We ran scalar-relativistic r2SCAN on a pair of neutral Zr and Ag atoms in vacuum (lowest-lying electronic state obtained) and found that its E_HOMO at R = 0.7 Å is -3.88 eV, its E_HOMO at R = 0.8 Å is -3.15 eV, its E_HOMO at R = 0.9 Å is -3.24 eV, its E_HOMO at R = 1 Å is -3.64 eV, its E_HOMO at R = 1.1 Å is -3.95 eV and its E_HOMO at R = 1.2 Å is -3.86 eV.